Calculated properties

An O atom (bonded to 3 In and 1 Zn; to 3 In without the defect; 3.66 Å from the defect) at interstitial H (charge -1; as H on metal; nearest metals In at 1.9 Å, In at 2.0 Å, Zn at 2.7 Å, Ga at 2.9 Å and In at 3.4 Å) in amorphous In-Ga-Zn oxide (In:Ga:Zn = 3:1:1) was studied in LAK on r²SCAN geometries (remark: such values missed their lab check; a learned potential made the glass; usually not the lowest form at this charge; the sign means little, as η is near 1), where its oxygen-17 quadrupolar coupling C_Q equals 3.81 MHz. Within LAK on r²SCAN geometries, an O atom (bonded to 2 In and 1 Zn; to 2 In and 2 Zn without the defect; 3.45 Å from the defect) at interstitial H (charge -1; as a hydroxyl; nearest metals Zn at 2.3 Å, In at 2.5 Å, In at 2.7 Å, In at 2.8 Å and In at 2.9 Å) in a-In-Zn-O (cation ratio In:Zn = 2:1) (remark: such values missed their lab check; a learned potential made the glass; it may ionize in a larger cell; metals trap two of the electrons, and in HSE06 such forms are almost never as stable as charge +1) is found to have an oxygen-17 quadrupolar coupling C_Q of 4.68 MHz.